With LC-ωPBE-D3(BJ)/SMD//B3LYP-D4, we obtain for the aqueous-phase reaction of HF2⁻ with the hydrogen-terminated Si10 cage that cleaves the Si(OH)2-Si bond at an edge site representing the (100) surface (3 extra explicit H2O, [etchant] = 1 M, associative pathway) (remark: this method missed its lab check) a complexation free energy at 25 °C (reactant complex minus separated reactants) of 9.7 kJ/mol, a Gibbs free energy difference ΔG at 25 °C of transition state 1 (Si-F formation accompanied by H transfer) with respect to the sum of the isolated reactants of 59.8 kJ/mol, a G(first intermediate, adduct) − G(separated reactants) at 25 °C of 44.5 kJ/mol, a Gibbs free energy of TS2 (Si–Si bond cleavage) relative to the separated reactants at 25 °C of 57.3 kJ/mol, a G(INT2) − G(separated reactants) at 25 °C (bond broken, new group on the center) of 48.8 kJ/mol and a Gibbs energy ΔG of transition state 3 (involving 3 hydrogen transfers) at 25 °C referenced to the reactants at infinite separation of 52.6 kJ/mol. Calculations on Si–C scission (cluster: SiF3-CH3, model for: low-k OSG, etchant: aq. OH⁻) (2 extra explicit H2O, [etchant] = 1 M, associative pathway) with r²SCAN-D4/SMD//B3LYP-D4 (remark: this method missed its lab check) yield a complexation free energy at 25 °C (reactant complex minus separated reactants) of 30.2 kJ/mol, a Gibbs free energy difference ΔG at 25 °C of transition state 1 (Si-O formation accompanied by H transfer) with respect to the sum of the isolated reactants of 33.2 kJ/mol, a free energy of the adduct intermediate relative to the isolated reactants at 25 °C of -52.4 kJ/mol, a Gibbs energy of the second transition state relative to the separated reactants (Si-O forms, Si-C breaks and H transfer, 25 °C) of 75.5 kJ/mol and a ΔG of the product complex vs. separated reactants (25 °C) of -155.1 kJ/mol. Calculations on the aqueous Sc(OH)2(H2O)-NHSc(OH)2(H2O) + OH⁻ reaction (Sc–N cleavage, ScN cluster model) (explicit solvation by 3 extra waters, 1 molar etchant, hydrolytic mechanism) with ωB97M-V/SMD//B3LYP-D4 (remark: this method missed its lab check; includes the metal's uptake of water; the metal may hold too few waters; forms with a further bridge, which can be much lower, were left out) yield a complexation free energy at 25 °C (reactant complex minus separated reactants) of -81.9 kJ/mol, a Gibbs energy of the transition state relative to the separated reactants (Sc-N breaks and H transfer, 25 °C) of -37.9 kJ/mol and a ΔG of the product complex vs. separated reactants (25 °C) of -113.4 kJ/mol. Calculations on the aqueous oxidation of the Ge-Sn bond of Ge(OH)3-SnH3 (a cluster model of GeSn) by H2O2 (3 further explicit waters, etchant at 1 mol/L, multistep oxidation) with ωB97M-V/SMD//B3LYP-D4 (remark: this method missed its lab check) yield a complexation free energy at 25 °C (reactant complex minus separated reactants) of 22.2 kJ/mol, a first transition-state Gibbs energy referenced to infinitely separated reactants (germanium–oxygen bond formation and 3 hydrogen transfers, 25 °C) of 90.7 kJ/mol, a free energy of the adduct intermediate relative to the isolated reactants at 25 °C of 44.4 kJ/mol and a ΔG of the product complex vs. separated reactants (25 °C) of -339.7 kJ/mol. With ωB97M-V/C-PCM//B3LYP-D4, we obtain for the wet-etch step in which HF in water breaks the In-As bond of the InAs cluster model InCl2(H2O)-AsH2 (extra explicit waters: 3, etchant: 1 M, path: new group binds to the metal first) (remark: this method missed its lab check; includes the metal's uptake of water; the metal may hold too few waters) a complexation free energy at 25 °C (reactant complex minus separated reactants) of 16.8 kJ/mol, a Gibbs free energy difference ΔG at 25 °C of transition state 1 (In-F formation accompanied by H transfer) with respect to the sum of the isolated reactants of 28.5 kJ/mol, a Gibbs free energy of the first intermediate (bond intact, new non-water ligand on the metal) relative to the separated reactants at 25 °C of 17.4 kJ/mol, a ΔG‡(TS2, H transfer) measured from the separated reactants at 25 °C of 85.7 kJ/mol, a free energy of intermediate 2, with the bond unbroken and a new non-aqua ligand on the metal centre, relative to the isolated reactants at 25 °C of 15.7 kJ/mol and a ΔG of the product complex vs. separated reactants (25 °C) of 18.4 kJ/mol. With ωB97M-V/C-PCM//B3LYP-D4, we obtain for the aqueous MoO2(OH)-OMoO2OH + H2PO4⁻ reaction (Mo–O cleavage, MoO3 cluster model) (extra explicit waters: 3, etchant: 1 M, path: new group binds to the metal first) (remark: this method missed its lab check; includes the metal's uptake of water; the metal may hold too few waters; forms with a further bridge, which can be much lower, were left out) a complexation free energy at 25 °C (reactant complex minus separated reactants) of -45.4 kJ/mol, a Gibbs free energy difference ΔG at 25 °C of transition state 1 (Mo-O formation accompanied by H transfer) with respect to the sum of the isolated reactants of -55.9 kJ/mol, a G_rel of the intermediate after coordination of a new non-water ligand to the metal and before bond cleavage (25 °C, reference: separated reactants) of -68.2 kJ/mol and a ΔG of the product complex vs. separated reactants (25 °C) of -43.1 kJ/mol. Calculations on Si–O scission (cluster: Si(CH3)3-OSiH3, model for: low-k SiCOH, etchant: aq. F⁻) (3 extra explicit H2O, [etchant] = 1 M, associative pathway) with ωB97M-V/C-PCM//B3LYP-D4 (remark: this method missed its lab check) yield a complexation free energy at 25 °C (reactant complex minus separated reactants) of 42.8 kJ/mol, an activation free energy from the separated reactants to the first transition state (Si–F bond formation) at 25 °C of 83.8 kJ/mol, a free energy of the adduct intermediate relative to the isolated reactants at 25 °C of 73.3 kJ/mol, a relative free energy of TS2 at 25 °C (Si-O cleavage, separated reactants taken as zero) of 81.0 kJ/mol and a ΔG of the product complex vs. separated reactants (25 °C) of 60.0 kJ/mol. With ωB97M-V/SMD//B3LYP-D4, we obtain for Si–N bond cleavage by aqueous OH⁻ in the silicon nitride cluster model Si(NHSiH3)2(NH2)-NH2 (3 extra explicit H2O, [etchant] = 1 M, associative pathway) (remark: this method missed its lab check) a complexation free energy at 25 °C (reactant complex minus separated reactants) of 30.2 kJ/mol, an activation free energy from the separated reactants to the first transition state (Si–O bond formation) at 25 °C of 59.1 kJ/mol, a G(first intermediate, adduct) − G(separated reactants) at 25 °C of 39.8 kJ/mol, a Gibbs free energy of the second intermediate (adduct) relative to the separated reactants at 25 °C of 13.8 kJ/mol and a ΔG of the product complex vs. separated reactants (25 °C) of -40.2 kJ/mol. With r²SCAN-D4/SMD//B3LYP-D4, we obtain for the aqueous cleavage of the Sn-O bond of Sn(OH)3-OSn(OH)2CH3 (a cluster model of a tin-oxo resist) by H2O2 (keeping its O-O bond) (extra explicit waters: 3, etchant: 1 M, path: new group binds to the metal first) (remark: this method missed its lab check; includes the metal's uptake of water; the metal may hold too few waters; forms with a further bridge, which can be much lower, were left out) a complexation free energy at 25 °C (reactant complex minus separated reactants) of -51.1 kJ/mol, an activation free energy from the separated reactants to the first transition state (Sn–O bond formation) at 25 °C of -14.1 kJ/mol, a Gibbs free energy of the first intermediate (bond intact, new non-water ligand on the metal) relative to the separated reactants at 25 °C of -53.8 kJ/mol, a ΔG(TS2, 2 H transfers) vs. separated reactants at 25 °C of -48.8 kJ/mol, a free energy of intermediate 2, with the bond unbroken and a new non-aqua ligand on the metal centre, relative to the isolated reactants at 25 °C of -50.1 kJ/mol and a ΔG of the product complex vs. separated reactants (25 °C) of -12.1 kJ/mol. Calculations on the aqueous etch step in which HF breaks the Si-N bond of Si(NH2)2-NH in silicon nitride modeled as the ring cluster Si(NH2)2NH(SiH2NH)3 (3 extra explicit H2O, [etchant] = 1 M, associative pathway) with ωB97M-V/SMD//B3LYP-D4 (remark: this method missed its lab check) yield a complexation free energy at 25 °C (reactant complex minus separated reactants) of 6.7 kJ/mol, an activation free energy from the separated reactants to the first transition state (Si–F bond formation) at 25 °C of 18.5 kJ/mol, a G(first intermediate, adduct) − G(separated reactants) at 25 °C of -49.1 kJ/mol, a Gibbs free energy of the second intermediate (adduct) relative to the separated reactants at 25 °C of 12.2 kJ/mol, a Gibbs energy ΔG of transition state 3 (hydrogen transfer step) with respect to infinitely separated reactants at 25 °C of 13.3 kJ/mol and a free energy of adduct intermediate IM3 with respect to the isolated reactants at 25 °C of 4.0 kJ/mol. With ωB97M-V/C-PCM//B3LYP-D4, we obtain for the aqueous cleavage of the Si-O bond of Si(OSiH3)F2-OSiH3 (a cluster model of SiO2) by OH⁻ with N(CH3)4⁺ (3 further explicit waters, etchant at 1 mol/L, its parts already together, associative path) (remark: this method missed its lab check) a complexation free energy at 25 °C (reactant complex minus separated reactants) of 24.0 kJ/mol, a Gibbs free energy difference ΔG at 25 °C of transition state 1 (Si-O formation accompanied by H transfer) with respect to the sum of the isolated reactants of 31.5 kJ/mol, a free energy of the adduct intermediate relative to the isolated reactants at 25 °C of -65.4 kJ/mol, a relative free energy of TS2 at 25 °C (Si-O cleavage, separated reactants taken as zero) of -3.1 kJ/mol and a ΔG of the product complex vs. separated reactants (25 °C) of -56.3 kJ/mol. Calculations on the aqueous cleavage of the Si-N bond of Si(NH2)2F-NHSiH3 (a cluster model of silicon nitride) by H3PO4 with H3O⁺ (3 further explicit waters, etchant at 1 mol/L, its parts already together, associative path) with PBE0-D3(BJ)/SMD//B3LYP-D4 (remark: this method missed its lab check) yield a complexation free energy at 25 °C (reactant complex minus separated reactants) of -24.9 kJ/mol, a G(first intermediate, adduct) − G(separated reactants) at 25 °C of -52.0 kJ/mol, a ΔG(TS2, 3 H transfers) vs. separated reactants at 25 °C of -50.0 kJ/mol, a Gibbs free energy of the second intermediate (adduct) relative to the separated reactants at 25 °C of -88.1 kJ/mol, a Gibbs energy of the third activated complex (Si-O bond forming) minus the summed Gibbs energies of the individual reactants at 25 °C of -39.0 kJ/mol and a free energy of adduct intermediate IM3 with respect to the isolated reactants at 25 °C of -82.7 kJ/mol. With ωB97M-V/SMD//B3LYP-D4, we obtain for the aqueous oxidation of the Si-Si bond of Si(OSiH3)(SiH3)(OH)-SiH3 (a cluster model of silicon with oxygen) by peracetic acid (stepwise oxidation mechanism, 3 additional explicit waters, etchant concentration 1 mol/L) (remark: this method missed its lab check) a complexation free energy at 25 °C (reactant complex minus separated reactants) of 20.0 kJ/mol, a first transition-state Gibbs energy referenced to infinitely separated reactants (silicon–oxygen bond formation and 3 hydrogen transfers, 25 °C) of 68.5 kJ/mol, a free energy of the adduct intermediate relative to the isolated reactants at 25 °C of 46.9 kJ/mol, a ΔG(TS2) vs. separated reactants (Si–O forming, Si–Si and O–O breaking, 2 H transfers, 25 °C) of 81.4 kJ/mol and a ΔG of the product complex vs. separated reactants (25 °C) of -533.6 kJ/mol. Calculations on the oxidation of the Ga–Sb bond in the GaSb cluster model GaCl2(H2O)-SbH2 by Br2 in aqueous solution (stepwise oxidation mechanism, 3 additional explicit waters, etchant concentration 1 mol/L) with PBE0-D3(BJ)/SMD//B3LYP-D4 (remark: this method missed its lab check; includes the metal's uptake of water; the metal may hold too few waters) yield a complexation free energy at 25 °C (reactant complex minus separated reactants) of -13.0 kJ/mol, a Gibbs energy of the first intermediate relative to the separated reactants (with the bond whole and no new group other than water on the metal after the oxidant has split, 25 °C) of -158.0 kJ/mol, a Gibbs energy of the second intermediate relative to the separated reactants (with the bond whole and no new group other than water on the metal after the oxidant has split, 25 °C) of -194.2 kJ/mol, a relative Gibbs energy of TS3 (Ga-Sb scission, 25 °C, separated reactants = 0) of -180.2 kJ/mol and a ΔG of the product complex vs. separated reactants (25 °C) of -241.4 kJ/mol. With r²SCAN-D4/SMD//B3LYP-D4, we obtain for the aqueous cleavage of the Si-O bond of Si(OH)2-O in the ring Si(OH)2O(SiH2O)3 (a cluster model of SiO2) by water (helped by H3PO4) (3 further explicit waters, etchant at 1 mol/L, associative path) (remark: this method missed its lab check) a complexation free energy at 25 °C (reactant complex minus separated reactants) of 16.5 kJ/mol, a G(first intermediate, adduct) − G(separated reactants) at 25 °C of 84.4 kJ/mol, a Gibbs free energy of the second intermediate (adduct) relative to the separated reactants at 25 °C of 84.0 kJ/mol, a relative Gibbs energy of TS3 (Si-O scission, 25 °C, separated reactants = 0) of 86.1 kJ/mol and a ΔG of the product complex vs. separated reactants (25 °C) of 16.6 kJ/mol. With ωB97M-V/C-PCM//B3LYP-D4, we obtain for the reaction of Si(NH2)3–NHCH3 (model compound for SiCN) with HF and the H3O⁺ ion that cleaves the Si–N linkage in water (with 3 extra water molecules treated explicitly, 1 mol L⁻¹ preassembled etchant, via an associative pathway) (remark: this method missed its lab check) a complexation free energy at 25 °C (reactant complex minus separated reactants) of -59.6 kJ/mol, an activation free energy from the separated reactants to the first transition state (Si–O bond formation) at 25 °C of -47.0 kJ/mol, a G(first intermediate, adduct) − G(separated reactants) at 25 °C of -87.2 kJ/mol, a ΔG(TS2, 3 H transfers) vs. separated reactants at 25 °C of -69.8 kJ/mol, a Gibbs free energy of the second intermediate (adduct) relative to the separated reactants at 25 °C of -114.8 kJ/mol and a Gibbs energy ΔG of transition state 3 (involving 2 hydrogen transfers) at 25 °C referenced to the reactants at infinite separation of -93.9 kJ/mol. With PBE0-D3(BJ)/SMD//B3LYP-D4, we obtain for the attack of HF2⁻ in water that cleaves the Al–N bond of [Al(OH)3–NH2]⁻ (an anionic cluster modeling AlN in an alkaline environment) (extra explicit waters: 3, etchant: 1 M, path: new group binds to the metal first) (remark: this method missed its lab check; continuum solvation is poor at so high a charge; includes the metal's uptake of water; the metal may hold too few waters) a complexation free energy at 25 °C (reactant complex minus separated reactants) of -38.2 kJ/mol, an activation free energy from the separated reactants to the first transition state (Al–F bond formation) at 25 °C of -19.3 kJ/mol, a G_rel of the intermediate after coordination of a new non-water ligand to the metal and before bond cleavage (25 °C, reference: separated reactants) of -69.1 kJ/mol, a relative free energy of TS2 at 25 °C (Al-N cleavage, separated reactants taken as zero) of -60.1 kJ/mol and a ΔG of the product complex vs. separated reactants (25 °C) of -76.9 kJ/mol. With r²SCAN-D4/SMD//B3LYP-D4, we obtain for the aqueous cleavage of the Si-Si bond of SiH2(SiH3)-SiH3 (a cluster model of silicon) by water (3 further explicit waters, in pure water, direct path with no adduct) (remark: this method missed its lab check) a complexation free energy at 25 °C (reactant complex minus separated reactants) of 18.9 kJ/mol, a relative free energy of the TS (Si-O formation, Si-Si cleavage and 4 H transfers, separated reactants = 0, 25 °C) of 124.9 kJ/mol and a ΔG of the product complex vs. separated reactants (25 °C) of -37.6 kJ/mol. Calculations on Si–N bond cleavage by aqueous OH⁻ in the silicon nitride cluster model Si(OH)3-NH2 (no further explicit waters, etchant at 1 mol/L, associative path) with LC-ωPBE-D3(BJ)/SMD//B3LYP-D4 (remark: this method missed its lab check; with so few waters the separated reactants lie too high, so the etchant seems too reactive) yield a complexation free energy at 25 °C (reactant complex minus separated reactants) of -42.0 kJ/mol, an activation free energy from the separated reactants to the first transition state (Si–O bond formation) at 25 °C of 46.0 kJ/mol, a free energy of the adduct intermediate relative to the isolated reactants at 25 °C of -13.9 kJ/mol and a ΔG of the product complex vs. separated reactants (25 °C) of -77.5 kJ/mol. With ωB97M-V/C-PCM//B3LYP-D4, we obtain for the aqueous cleavage of the Si-N bond of Si(NHSiH3)3-NH2 (a cluster model of silicon nitride) by HCl (3 further explicit waters, etchant at 1 mol/L, its parts already together, associative path) (remark: this method missed its lab check) a complexation free energy at 25 °C (reactant complex minus separated reactants) of -40.4 kJ/mol, an activation free energy from the separated reactants to the first transition state (Si–Cl bond formation) at 25 °C of 13.3 kJ/mol, a free energy of the adduct intermediate relative to the isolated reactants at 25 °C of -0.3 kJ/mol, a relative free energy of TS2 at 25 °C (Si-N cleavage, separated reactants taken as zero) of 24.4 kJ/mol and a ΔG of the product complex vs. separated reactants (25 °C) of 0.4 kJ/mol. With LC-ωPBE-D3(BJ)/SMD//B3LYP-D4, we obtain for the aqueous reaction of HF with Si(NH2)3–NH2 (a molecular model of silicon nitride) to cleave the Si–N linkage (3 extra explicit H2O, [etchant] = 1 M, associative pathway) (remark: this method missed its lab check) a complexation free energy at 25 °C (reactant complex minus separated reactants) of -9.1 kJ/mol, an activation free energy from the separated reactants to the first transition state (Si–F bond formation) at 25 °C of 5.8 kJ/mol, a free energy of the adduct intermediate relative to the isolated reactants at 25 °C of -52.5 kJ/mol, a relative free energy of TS2 at 25 °C (Si-N cleavage, separated reactants taken as zero) of -29.1 kJ/mol and a ΔG of the product complex vs. separated reactants (25 °C) of -96.3 kJ/mol. Calculations on the aqueous Si(OH)2F-OSiH3 + HF2⁻ reaction (Si–O cleavage, SiO2 cluster model) (3 extra explicit H2O, [etchant] = 1 M, associative pathway) with PBE0-D3(BJ)/SMD//B3LYP-D4 (remark: this method missed its lab check) yield a complexation free energy at 25 °C (reactant complex minus separated reactants) of 3.1 kJ/mol, an activation free energy from the separated reactants to the first transition state (Si–F bond formation) at 25 °C of 31.7 kJ/mol, a free energy of the adduct intermediate relative to the isolated reactants at 25 °C of 8.4 kJ/mol, a free-energy change from the separated reactants to the second transition state (Si–O bond scission accompanied by hydrogen transfer) at 25 °C of 43.4 kJ/mol and a ΔG of the product complex vs. separated reactants (25 °C) of 5.1 kJ/mol. Calculations on the aqueous oxidation of the Si-H bond of Si(SiH3)(PH2)(OH)-H (a cluster model of silicon with phosphorus) by H2O2 (stepwise oxidation mechanism, 3 additional explicit waters, etchant concentration 1 mol/L) with ωB97M-V/SMD//B3LYP-D4 (remark: this method missed its lab check) yield a complexation free energy at 25 °C (reactant complex minus separated reactants) of 24.8 kJ/mol, a free energy of the adduct intermediate relative to the isolated reactants at 25 °C of 79.4 kJ/mol, a ΔG‡ of TS2 for H transfer with O–H formation, Si–H cleavage and O–O cleavage at 25 °C, measured from the separated reactants of 120.7 kJ/mol and a ΔG of the product complex vs. separated reactants (25 °C) of -425.3 kJ/mol. With ωB97M-V/SMD//B3LYP-D4, we obtain for the Si–Si bond-breaking reaction between HF2⁻ and SiH(GeH3)2-SiH3, a cluster model for SiGe, in water (3 extra explicit H2O, [etchant] = 1 M, associative pathway) (remark: this method missed its lab check) a complexation free energy at 25 °C (reactant complex minus separated reactants) of 27.7 kJ/mol, a first transition-state Gibbs energy referenced to infinitely separated reactants (silicon–fluorine bond formation and 2 hydrogen transfers, 25 °C) of 73.1 kJ/mol, a G(first intermediate, adduct) − G(separated reactants) at 25 °C of 58.4 kJ/mol, a G(INT2) − G(separated reactants) at 25 °C (bond broken, new group on the center) of 107.0 kJ/mol, a Gibbs energy ΔG of transition state 3 (involving 2 hydrogen transfers) at 25 °C referenced to the reactants at infinite separation of 113.6 kJ/mol and a ΔG of the product complex vs. separated reactants (25 °C) of -54.1 kJ/mol. With r²SCAN-D4/SMD//B3LYP-D4, we obtain for the aqueous cleavage of the Si-Cl bond of Si(OSiH3)2(OH)-Cl (a cluster model of SiO2 with leftover Cl) by HF2⁻ (3 further explicit waters, etchant at 1 mol/L, direct path with no adduct) (remark: this method missed its lab check) a complexation free energy at 25 °C (reactant complex minus separated reactants) of 12.2 kJ/mol, a transition-state free energy relative to infinitely separated reactants at 25 °C (Si–F bond forms as Si–Cl bond breaks) of 35.4 kJ/mol and a ΔG of the product complex vs. separated reactants (25 °C) of -56.2 kJ/mol. With ωB97M-V/SMD//B3LYP-D4, we obtain for the aqueous cleavage of the Si-O bond of Si(OH)2-O in the ring Si(OH)2O(SiH2O)2 (a cluster model of strained SiO2) by H3PO4 (3 further explicit waters, etchant at 1 mol/L, associative path) (remark: this method missed its lab check) a complexation free energy at 25 °C (reactant complex minus separated reactants) of 20.0 kJ/mol, an activation free energy from the separated reactants to the first transition state (Si–O bond formation) at 25 °C of 68.4 kJ/mol, a G(first intermediate, adduct) − G(separated reactants) at 25 °C of 52.6 kJ/mol, a ΔG‡(TS2, H transfer) measured from the separated reactants at 25 °C of 58.8 kJ/mol, a Gibbs free energy of the second intermediate (adduct) relative to the separated reactants at 25 °C of 51.4 kJ/mol and a ΔG of TS3 vs. separated reactants (Si-O bond breaking, 2 H transfers, 25 °C) of 79.8 kJ/mol. Calculations on the aqueous cleavage of the Sn-O bond of Sn(OH)3-OGa(OH)2(H2O) (a cluster model of an oxide of In, Ga, Zn or Sn, such as IGZO or ITO) by HF (extra explicit waters: 3, etchant: 1 M, path: new group binds to the metal first) with ωB97M-V/C-PCM//B3LYP-D4 (remark: this method missed its lab check; includes the metal's uptake of water; the metal may hold too few waters; forms with a further bridge, which can be much lower, were left out) yield a complexation free energy at 25 °C (reactant complex minus separated reactants) of -70.0 kJ/mol, an activation free energy from the separated reactants to the first transition state (Sn–F bond formation) at 25 °C of -22.2 kJ/mol, a G_rel of the intermediate after coordination of a new non-water ligand to the metal and before bond cleavage (25 °C, reference: separated reactants) of -103.6 kJ/mol, a relative free energy of TS2 at 25 °C (Sn-O cleavage, separated reactants taken as zero) of -48.0 kJ/mol and a ΔG of the product complex vs. separated reactants (25 °C) of -90.8 kJ/mol. With ωB97M-V/C-PCM//B3LYP-D4, we obtain for H3PO4-assisted hydrolysis of the Si–O bond in the silicon oxynitride cluster model Si(NHSiH3)(OSiH3)(OH)-OSiH3 in aqueous solution (3 extra explicit H2O, [etchant] = 1 M, associative pathway) (remark: this method missed its lab check) a complexation free energy at 25 °C (reactant complex minus separated reactants) of 36.2 kJ/mol, an activation free energy from the separated reactants to the first transition state (Si–O bond formation) at 25 °C of 65.5 kJ/mol, a G(first intermediate, adduct) − G(separated reactants) at 25 °C of 65.9 kJ/mol, a ΔG(TS2, 2 H transfers) vs. separated reactants at 25 °C of 69.0 kJ/mol, a Gibbs free energy of the second intermediate (adduct) relative to the separated reactants at 25 °C of 39.2 kJ/mol and a Gibbs energy ΔG of transition state 3 (involving 2 hydrogen transfers) at 25 °C referenced to the reactants at infinite separation of 96.9 kJ/mol. With LC-ωPBE-D3(BJ)/SMD//B3LYP-D4, we obtain for the aqueous cleavage of the Si-H bond of SiHF2-H by water (3 further explicit waters, in pure water, associative path) (remark: this method missed its lab check) a complexation free energy at 25 °C (reactant complex minus separated reactants) of 25.2 kJ/mol, a Gibbs free energy difference ΔG at 25 °C of transition state 1 (Si-O formation accompanied by H transfer) with respect to the sum of the isolated reactants of 50.2 kJ/mol, a ΔG_TS2 (Si-H breaking + H transfer, T = 25 °C, relative to the free reactants) of 65.7 kJ/mol and a ΔG of the product complex vs. separated reactants (25 °C) of -78.5 kJ/mol. Calculations on the breaking of the Si-N bond by F⁻(aq) in silicon nitride modeled as the cluster Si(NH2)F2-NH2 (3 extra explicit H2O, [etchant] = 1 M, associative pathway) with ωB97M-V/C-PCM//B3LYP-D4 (remark: this method missed its lab check) yield a complexation free energy at 25 °C (reactant complex minus separated reactants) of 42.8 kJ/mol, an activation free energy from the separated reactants to the first transition state (Si–O bond formation) at 25 °C of 43.3 kJ/mol, a G(first intermediate, adduct) − G(separated reactants) at 25 °C of 31.7 kJ/mol, a ΔG(TS2, 2 H transfers) vs. separated reactants at 25 °C of 48.4 kJ/mol, a Gibbs free energy of the second intermediate (adduct) relative to the separated reactants at 25 °C of 20.3 kJ/mol and a free energy of adduct intermediate IM3 with respect to the isolated reactants at 25 °C of -11.2 kJ/mol. Calculations on the aqueous cleavage of the Ge-O bond of Ge(OH)3-OSiH3 (a cluster model of SiGe's oxide) by HBr (3 further explicit waters, etchant at 1 mol/L, its parts already together, associative path) with ωB97M-V/C-PCM//B3LYP-D4 (remark: this method missed its lab check) yield a complexation free energy at 25 °C (reactant complex minus separated reactants) of 19.5 kJ/mol, a free energy of the adduct intermediate relative to the isolated reactants at 25 °C of 39.0 kJ/mol, a relative free energy of TS2 at 25 °C (Ge-O cleavage, separated reactants taken as zero) of 38.0 kJ/mol and a ΔG of the product complex vs. separated reactants (25 °C) of 25.1 kJ/mol. Calculations on Si-Cl cleavage by HF2⁻(aq) in SiH3-Cl (3 extra explicit H2O, [etchant] = 1 M, associative pathway) with ωB97M-V/SMD//B3LYP-D4 (remark: this method missed its lab check) yield a complexation free energy at 25 °C (reactant complex minus separated reactants) of 9.6 kJ/mol, a free energy of the adduct intermediate relative to the isolated reactants at 25 °C of -21.4 kJ/mol and a ΔG of the product complex vs. separated reactants (25 °C) of -30.2 kJ/mol.